First-principles data

Q: What does r²SCAN give for Ga2Ge2O7 (space group P2_1/c, #14)?
A: The formation enthalpy is -1.89 eV atom⁻¹.

Q: What does r²SCAN give for the calcium phosphide Ca5P8 (space group C2/m, #12)?
A: The formation enthalpy is -1.08 eV atom⁻¹.

Task: estimate the r²SCAN+rVV10 result for the silver bismuth telluride AgBiTe2 (space group R-3m, #166).
Answer: formation enthalpy -0.18 eV atom⁻¹

Q: What does r²SCAN give for the calcium hafnium oxide CaHf4O9 (space group C2/m, #12)?
A: The formation enthalpy is -3.63 eV atom⁻¹.

Task: estimate the r²SCAN result for intermetallic Cs2RbAu7 (space group Cmmm, #65).
Answer: formation enthalpy -0.32 eV atom⁻¹

Task: estimate the r²SCAN result for double perovskite Ba2MgWO6.
Answer: formation enthalpy -3.01 eV atom⁻¹

Task: estimate the r²SCAN result for intermetallic Y4Pd3Ga16 (space group P4/mmm, #123).
Answer: formation enthalpy -0.61 eV atom⁻¹

Q: What does rev-vdW-DF2 give for the indium tin selenide In2SnSe4 (space group Cccm, #66)?
A: The formation enthalpy is -0.45 eV atom⁻¹.